anatase-type ZrO<sub>2</sub> (I4<sub>1</sub>/amd) by GGA-PBE (remark: doubtful: it includes the strain energy of another functional's geometry) → energy relative to the fluorite phase -67.05 meV per atom
HfO2 (P42/nmc) by DFT-LDA (remark: doubtful: it includes the strain energy of another functional's geometry) → energy relative to the fluorite phase -15.52 meV per atom
CeO<sub>2</sub> (I4<sub>1</sub>/amd) by CHGNet 0.3.0 (machine-learned potential) → energy relative to the fluorite phase 107.3 meV per atom
CaF<sub>2</sub> (Pmc2<sub>1</sub>) by PBE+D3(BJ) (remark: doubtful: it includes the strain energy of another functional's geometry) → energy relative to the fluorite phase 188.4 meV per atom
BiO<sub>2</sub> (P4<sub>2</sub>/mnm), starting from the rutile prototype by MACE-MPA-0 (machine-learned potential) → energy relative to the fluorite phase -81.72 meV per atom